{"formula": "TiSn3S4Se4", "sg": "P3m1, #156", "xc": "HSE06+D3(BJ)", "calculated smallest direct gap [eV]": 0.964}
{"formula": "Sr2MgLi", "sg": "P4mm", "xc": "PBEsol", "calculated band gap [eV]": 0.00}
{"formula": "Ge7Si5C2", "sg": "R3m", "xc": "r2SCAN", "formation energy [eV per atom]": 0.36}
{"formula": "OsRuFe2P8 (osmium ruthenium iron phosphide)", "sg": "C2/m, #12", "case": "+2% uniaxial deformation along [001], cell otherwise fixed", "xc": "r2SCAN", "lowest optical phonon at the zone centre (negative if imaginary) [cm⁻¹]": 124.2}
{"formula": "ScSnSbTe4", "sg": "R3m, #160", "xc": "optB88-vdW", "volume [Å³ per atom]": 32.9}
{"formula": "Sr2IrNi intermetallic", "sg": "R3m, #160", "xc": "HSE06+D3(BJ)", "calculated band gap [eV]": 0.00}
{"formula": "Ta4Nb3 intermetallic", "sg": "P6/mmm, #191", "xc": "HSE12", "calculated band gap [eV]": 0.00}
{"formula": "rock-salt InN", "sg": "Fm-3m", "case": "+1.5% uniaxial strain along [110]", "xc": "HSE06", "calculated band gap [eV]": 0.94, "experimental value": "unstrained InN (phase not stated): band gap = 0.7 eV (approximate, revised value)"}
{"formula": "AgIr7 intermetallic", "sg": "P4/mmm, #123", "case": "(110) in-plane biaxial strain of -1.5%", "xc": "PET-OMat-S (machine-learned potential)", "volume [Å³ per atom]": 14.6}
{"formula": "LaGaSe2 (lanthanum gallium selenide)", "sg": "Pmn2_1, #31", "xc": "PBEsol", "static dielectric constant": 26.4}
{"formula": "PdCoO2 delafossite", "case": "(0001) in-plane biaxial strain of -1.2%", "xc": "r2SCAN", "volume [Å³ per atom]": 10.0}
{"formula": "NaYBi2O6", "sg": "R3", "xc": "SevenNet-0 (machine-learned potential)", "lowest optical phonon at the zone centre (negative if imaginary) [cm⁻¹]": 99.79}